Q: What does r2SCAN meta-GGA give for Ca2Ag2In in P4/mbm?
A: The reflection dip wavelength λ_dip is 600 nm and the minimum reflectance of the dip is 60 %.

Task: estimate the r2SCAN meta-GGA result for Sc5Mg2RuRh2 in P4/mbm.
Answer: reflection dip wavelength λ_dip 430 nm and minimum reflectance of the dip 48 %

Task: estimate the r2SCAN+rVV10 result for Ca4YSe5 in I4/mmm.
Answer: reflection dip wavelength λ_dip 720 nm and minimum reflectance of the dip 5 %

Q: What does r2SCAN meta-GGA give for SrZn3Al in I4mm?
A: The reflection dip wavelength λ_dip is 410 nm and the minimum reflectance of the dip is 43 %.

Q: What does r2SCAN meta-GGA give for MnNiIr6 in P4/mmm?
A: The reflection dip wavelength λ_dip is 690 nm and the minimum reflectance of the dip is 69 %.

Q: What does r2SCAN meta-GGA give for Sc2AgAu2Zn3 in P-4m2?
A: The reflection dip wavelength λ_dip is 440 nm and the minimum reflectance of the dip is 37 %.

Task: estimate the r2SCAN meta-GGA result for Ta5W in P4/mmm.
Answer: reflection dip wavelength λ_dip 550 nm and minimum reflectance of the dip 44 %

Task: estimate the r2SCAN meta-GGA result for CoNiAl2 in P4/mmm.
Answer: reflection dip wavelength λ_dip 480 nm and minimum reflectance of the dip 38 %